An O atom (bonded to 2 In and 1 Ga; 3.66 Å from the defect) at an O vacancy (charge +2; the missing O was bonded to 1 In, 1 Ga and 1 Zn; nearest metals In at 1.7 Å, Zn at 2.1 Å, Zn at 3.0 Å, Ga at 3.1 Å and Ga at 3.4 Å) in InGaZnO4 in the amorphous phase was studied in HSE06 on r2SCAN geometries (remark: such values missed their lab check; a learned potential made the glass; includes a lasting rearrangement of the glass), where its ¹⁷O quadrupolar coupling constant C_Q equals 5.76 MHz.